MgZnSeS [R3m], V_Se defect
functional: r2SCAN with HSE06 band edges
charge-state transition level (+2/0) referenced to the VBM: 1.71 eV
charge-state transition level (+2/0) under the CBM: 1.32 eV
charge-state transition level (0/-1) referenced to the VBM: 2.76 eV
charge-state transition level (0/-1) under the CBM: 0.26 eV
charge-state transition level (-1/-2) referenced to the VBM: 2.84 eV
charge-state transition level (-1/-2) under the CBM: 0.18 eV

Tb3Cu3Sb4 [I-43d], Cu_i defect
functional: r2SCAN with HSE06 band edges
remark: 4f levels left out
charge-state transition level (+1/0) referenced to the VBM: 0.57 eV
charge-state transition level (+1/0) under the CBM: 0.01 eV